Calculated properties

PBEsol on HSE06 geometries gives Ga on As's site next to N on As's site in zinc-blende GaAs (F-43m) (charge 0, spin 1, about Cs symmetry, nucleus: As with 4 Ga at 2.44 to 2.56 Å, 3.81 Å from the atom with the most spin, mean of 2 alike) (remark: the ground state is unsure) a quadrupole coupling eQVzz/h of ⁷⁵As of 17.6 MHz and a net spin on the atom (in its Voronoi cell) of 0.038 electrons.